Computed values

According to r2SCAN with HSE06's shift, a-Te₀.₅Ge₀.₄₃Se₀.₀₇ (remark: a learned potential made the glass) has an optical constant n at 1550 nm of 4.733.

At the r2SCAN with HSE06's shift level, a-Te₀.₅₇Ge₀.₃₁Se₀.₁₂ (remark: a learned potential made the glass) shows an optical constant n at 1550 nm of 3.980.

At the r2SCAN with HSE06's shift level, amorphous Si20Te50S30 (remark: a learned potential made the glass) shows an optical constant n at 1550 nm of 3.187.

At the r2SCAN with HSE06's shift level, a-S₀.₇₇As₀.₂₃ (remark: a learned potential made the glass) shows an optical constant n at 1550 nm of 2.271.